Calculated properties

Zn5Ag4 (100) [#139], 12.4 Å film; HSE06; E_vac − EF 4.0 eV
Sn2Ag2Ba3 (010) [#12], 7.4 Å film; AM05; E_vac − EF 1.9 eV
In3Ni7 (010) [#12], 7.6 Å film; BLYP; E_vac − EF 4.0 eV
TiZrGe (001) [#139], 22.3 Å film; r²SCAN+SOC; E_vac − EF 3.2 eV
Zn4Ag3Co (110) [#123], 6.0 Å film; HSE06; E_vac − EF 4.2 eV
Sn4CdTe5 (100) [#87], 4.9 Å film; r²SCAN; E_vac − EF 4.2 eV
Sn7Au2Ni4 (100) [#12], 13.2 Å film; r²SCAN+rVV10; E_vac − EF 4.6 eV
W2VGeSi5 (100) [#42], 4.5 Å film; r²SCAN; E_vac − EF 4.5 eV
Pt2IrNb3 (101) [#123], 8.2 Å film; HSE06; E_vac − EF 4.5 eV
Al2Zn2Ca (110) [#129], 4.1 Å film; HSE06 (remark: doubtful); E_vac − EF 3.5 eV
AuSnBi [F-43m], (110) surface, 4.8 Å film; r²SCAN; E_vac − EF 4.2 eV
ZrRu2Si2, (100) film, about 8 Å thick (on the ordered crystal's own axes); r²SCAN; E_vac − EF 4.8 eV